DFT results

| Compound | Case | Functional | Remark | Quadrupole coupling C_Q of ⁷¹Ga [MHz] |
|---|---|---|---|---|
| InGaZnO4 (amorphous, quench rate = 270 K/ps) | Ga atom (bonded to 5 O at 1.86 to 2.18 Å), defect-free, melt-quenched sample 7 | LAK on r2SCAN geometries | such values missed their lab check; a learned potential made the glass | -16.2 |